Simulation summary

r2SCAN gives SrZnAsO5H (P212121) (remark: signs depend on the cell's orientation) an ions' part of the Pockels coefficient (r41) of -0.41 pm/V, an ions' part of the Pockels coefficient (r63) of -0.26 pm/V and an ions' part of the Pockels coefficient (r52) of -0.25 pm/V. r2SCAN gives SrCa(CO3)2 (Pmc21) (remark: signs depend on the cell's orientation) an ions' part of the Pockels coefficient (r23) of -0.96 pm/V, an ions' part of the Pockels coefficient (r42) of -0.62 pm/V, an ions' part of the Pockels coefficient (r13) of 0.54 pm/V, an ions' part of the Pockels coefficient (r51) of 0.42 pm/V and an ions' part of the Pockels coefficient (r33) of 0.31 pm/V. r²SCAN and r²SCAN+rVV10 predicts that BaV2F12 (barium vanadium fluoride) (C2) (remark: signs depend on the cell's orientation) has an ions' part of the Pockels coefficient (r22) of -3.09 pm/V, an ions' part of the Pockels coefficient (r12) of 1.82 pm/V, an ions' part of the Pockels coefficient (r61) of 1.43 pm/V, an ions' part of the Pockels coefficient (r52) of 0.60 pm/V, an ions' part of the Pockels coefficient (r41) of 0.39 pm/V and an ions' part of the Pockels coefficient (r63) of -0.05 pm/V. r²SCAN and r²SCAN+rVV10 gives AsPS3 (Ima2) (remark: signs depend on the cell's orientation) an ions' part of the Pockels coefficient (r33) of 0.81 pm/V, an ions' part of the Pockels coefficient (r42) of -2.12 pm/V, an ions' part of the Pockels coefficient (r51) of -0.46 pm/V, an ions' part of the Pockels coefficient (r23) of 0.36 pm/V and an ions' part of the Pockels coefficient (r13) of 0.19 pm/V. r2SCAN predicts that BiMg2GaO6 (bismuth magnesium gallium oxide) (R3) (remark: signs depend on the cell's orientation) has an ions' part of the Pockels coefficient (r13) of 2.76 pm/V, an ions' part of the Pockels coefficient (r11) of -0.22 pm/V, an ions' part of the Pockels coefficient (r22) of -0.01 pm/V, an ions' part of the Pockels coefficient (r33) of 1.50 pm/V, an ions' part of the Pockels coefficient (r51) of 0.11 pm/V and an ions' part of the Pockels coefficient (r41) of 0.10 pm/V. r2SCAN gives Cu3PSe2S2 (Pmn21) (remark: signs depend on the cell's orientation) an ions' part of the Pockels coefficient (r33) of 0.42 pm/V, an ions' part of the Pockels coefficient (r23) of -0.37 pm/V, an ions' part of the Pockels coefficient (r13) of -0.68 pm/V, an ions' part of the Pockels coefficient (r42) of 0.02 pm/V and an ions' part of the Pockels coefficient (r51) of -0.34 pm/V. r2SCAN predicts that RuSbAs (Pmn21) (remark: signs depend on the cell's orientation) has an ions' part of the Pockels coefficient (r13) of -0.46 pm/V, an ions' part of the Pockels coefficient (r33) of -0.44 pm/V, an ions' part of the Pockels coefficient (r51) of 0.09 pm/V, an ions' part of the Pockels coefficient (r23) of -0.61 pm/V and an ions' part of the Pockels coefficient (r42) of -0.12 pm/V. r²SCAN and r²SCAN+rVV10 predicts that LiBaAs (lithium barium arsenide) (P-6m2) (remark: signs depend on the cell's orientation) has an ions' part of the Pockels coefficient (r22) of -2.36 pm/V.